{"formula": "MgO", "sg": "Fm-3m", "case": "As on O's site, neutral, 1 unpaired electron, 1e20 defects/cm³", "xc": "HSE06 (partly with r²SCAN force constants) + T-matrix and Boltzmann transport", "remark": "the same calculation in r2SCAN missed its lab check; leaves out scattering by the defect's spin or reorientation", "LTC at 300 K with a 20 nm boundary MFP [W m-1 K-1]": 14.1, "LTC at 300 K with a 100 nm boundary MFP [W m-1 K-1]": 20.2, "LTC at 300 K with a 1000 nm boundary MFP [W m-1 K-1]": 26.2}
{"formula": "zinc indium gallium oxide ZnInGaO4", "sg": "R3m", "case": "vacancy on the O sublattice, ordered model, (1 Zn + 3 In)-coordinated O site, charge +2, no free-carrier scattering, 1e20 defects/cm³", "xc": "HSE06 (partly with r²SCAN force constants) + T-matrix and Boltzmann transport", "remark": "the same calculation in r2SCAN missed its lab check on dopants that give free carriers; the defect's scattering is probably a little low; the real, disordered material conducts heat much less well; a lower structure may have been missed; this charge state may not be the stable one", "κ_lat perpendicular to c at 300 K [W m-1 K-1]": 22.7, "κL ∥ c at 300 K [W m-1 K-1]": 16.6}
{"formula": "Si", "case": "substitutional oxygen dopant, charge -1, 1 unpaired electron, O relaxed off the site, like an interstitial beside a vacancy, no free-carrier scattering", "xc": "HSE06 (partly with r²SCAN force constants) + T-matrix and Boltzmann transport", "remark": "the same calculation in r2SCAN missed its lab check on dopants that give free carriers; leaves out scattering by the defect's spin or reorientation; from a small supercell, whose images affect the defect strongly", "lattice thermal conductivity at 300 K for a defect concentration of 1 × 10¹⁷ cm⁻³ [W m-1 K-1]": 173, "phonon thermal conductivity at 300 K and a defect density of 1 × 10¹⁸ cm⁻³ [W m-1 K-1]": 166, "phonon contribution to the thermal conductivity at 300 K with 1 × 10¹⁹ defects per cm³ [W m-1 K-1]": 132, "κph (T = 300 K, N_def = 1 × 10²⁰ cm⁻³) [W m-1 K-1]": 66.2}
{"formula": "3C-SiC", "sg": "F-43m", "case": "Ca on C's site, charge +3, 1 unpaired electron, Ca relaxed off the site, no free-carrier scattering, 1e20 defects/cm³", "xc": "PBEsol (partly with r²SCAN force constants) + T-matrix and Boltzmann transport", "remark": "the same calculation in r2SCAN missed its lab check on dopants that give free carriers; leaves out scattering by the defect's spin or reorientation; may not be converged in the phonon mesh; from a small supercell, whose images affect the defect strongly", "lattice thermal conductivity κL at 300 K in the mass-only approximation for defect scattering [W m-1 K-1]": 322}
{"formula": "gallium nitride GaN", "case": "arsenic replacing nitrogen, charge +1, 1 unpaired electron, no free-carrier scattering, 1e20 defects/cm³, averaged over directions", "xc": "HSE06 (partly with r²SCAN force constants) + T-matrix and Boltzmann transport", "remark": "the same calculation in r2SCAN missed its lab check on dopants that give free carriers; the defect's scattering is probably a little low; leaves out scattering by the defect's spin or reorientation; rough, as its electronic state depends on the k-points", "LTC at 300 K with a 20 nm boundary MFP [W m-1 K-1]": 14.4, "LTC at 300 K with a 100 nm boundary MFP [W m-1 K-1]": 27.4, "LTC at 300 K with a 1000 nm boundary MFP [W m-1 K-1]": 44.3}
{"formula": "zinc-blende BP", "sg": "F-43m", "case": "interstitial Si, neutral, 1e20 defects/cm³", "xc": "HSE06 (partly with r²SCAN force constants) + T-matrix and Boltzmann transport", "remark": "the same calculation in r2SCAN missed its lab check; from a small supercell, whose images affect the defect strongly", "LTC at 300 K with a 20 nm boundary MFP [W m-1 K-1]": 25.6, "LTC at 300 K with a 100 nm boundary MFP [W m-1 K-1]": 53.1, "LTC at 300 K with a 1000 nm boundary MFP [W m-1 K-1]": 91.9}
{"formula": "β-Si3N4", "sg": "P63/m", "case": "Al on Si's site, charge -1, no free-carrier scattering, 1e20 defects/cm³, averaged over directions", "xc": "r²SCAN + T-matrix and Boltzmann transport", "remark": "this method missed its lab check on dopants that give free carriers; this method makes the pure crystal's conductivity far too high", "lattice thermal conductivity κL at 300 K in the mass-only approximation for defect scattering [W m-1 K-1]": 205}
{"formula": "cubic BN", "case": "nickel in an interstitial position, charge +2, 2 unpaired electrons, no free-carrier scattering", "xc": "r²SCAN + T-matrix and Boltzmann transport", "remark": "this method missed its lab check on dopants that give free carriers; the defect's scattering is probably a little low; leaves out scattering by the defect's spin or reorientation; rough, as a distortion around the defect is nearly unstable", "lattice thermal conductivity at 300 K for a defect concentration of 1 × 10¹⁷ cm⁻³ [W m-1 K-1]": 809, "phonon thermal conductivity at 300 K and a defect density of 1 × 10¹⁸ cm⁻³ [W m-1 K-1]": 765, "phonon contribution to the thermal conductivity at 300 K with 1 × 10¹⁹ defects per cm³ [W m-1 K-1]": 562, "κph (T = 300 K, N_def = 1 × 10²⁰ cm⁻³) [W m-1 K-1]": 243}